Computed values

Q: What does r2SCAN give for the (N_O + La_Zr) complex in ordered Hf0.5Zr0.5O2 in Pc, no. 7 (polar orthorhombic polymorph, (001) planes occupied alternately by hafnium and zirconium, defect of net charge 0 at the oxygen position 2.04 to 2.16 Å from 2 Zr and 2.13 Å from 1 Hf) (remark: such values missed their lab check, which had only other elements)?
A: The Zr 3d initial-state CLS (binding-energy scale, perfect-crystal reference) of one atom at a distance of 2.7 Å from the defect centre is -0.17 eV and the Zr 3d initial-state CLS (binding-energy scale, perfect-crystal reference) of one atom at a distance of 3.7 Å from the defect centre is 0.06 eV.

Q: What does r2SCAN give for Ge on Zr's site next to La on Zr's site in monoclinic ZrO2 in P21/c (charge -1) (remark: such values missed their lab check, which had only other elements)?
A: The initial-state Zr 3d core-level binding-energy shift relative to the perfect crystal (single atom 3.0 Å from the defect center, lower value of the 2 inequivalent sites at that distance) is -0.42 eV, the Zr 3d BE(defective) − BE(pristine), initial state only, single atom, higher-valued of 2 kinds of site at 3.0 Å from the defect centre is -0.20 eV and the Zr 3d initial-state CLS (binding-energy scale, perfect-crystal reference) of one atom at a distance of 4.6 Å from the defect centre is -0.36 eV.